## Ag1 Li1 S1 [Cmme]
r2SCAN results
mean atomic volume: 19.0 Å³/atom

## Co16 Ge7 Hf6 [Fm$\bar{3}$m]
r2SCAN results
electron occupation of the 5d subshell per hafnium atom: 3.1
occupied Hf 5d band center relative to the Fermi level: -2.50 eV
electron occupation of the 3d subshell per cobalt atom: 7.9
occupied Co 3d band center relative to the Fermi level: -2.17 eV
electron occupation of the 4s subshell per germanium atom: 1.3
occupied Ge 4s band center relative to the Fermi level: -10.19 eV